DFT-HSE06 predicts that a neutral scandium antisite on the iridium site in Al3IrSc4 (space group Pmmm) (32-atom supercell) has a DOS near EF (about ±0.4 eV) of 0.382 states/eV per atom.
DFT-PBEsol gives Ru2CoNi (space group P-6m2) a net magnetic moment μ of 0.2 μB per atom.